{"compound": "gas-phase dissociative ionization e⁻ + SiEtCl → SiCl⁺ + C2H5 + 2 e⁻", "method": "B2GP-PLYP-D3(BJ)//ωB97X-D3(BJ)", "remark": "not checked against measurements", "thermodynamic threshold energy at 0 K [eV]": 10.16}
{"compound": "Ce on the Hf sublattice at the 180° domain boundary on (100) in polar orthorhombic Hf0.5Zr0.5O2 (Pca2_1, No. 29)", "system": "with the tetragonal pattern reversed and the polar layers in register, cations ordered in planes that alternate along c, charge 0, defect at (0, 0, 0) of the non-polar parent's cell, one defect per 51 Å² of wall, wall moving with oxygen crossing the cation plane", "method": "r2SCAN on r2SCAN+rVV10 geometries", "remark": "not checked against measurements; the wall slides freely from some places", "overall energy barrier for the domain wall to pass the defect, easier direction [eV]": 0.361, "overall barrier to wall passage through the defect, higher-barrier direction [eV]": 0.410}